{"compound": "Mn2Sn2O5", "space_group": "P63/mmc", "method": "r²SCAN+U+rVV10", "calculated electronic band gap [eV]": 0.00}
{"compound": "V5Tc5O24", "space_group": "C2", "method": "HSE", "calculated electronic band gap [eV]": 1.53}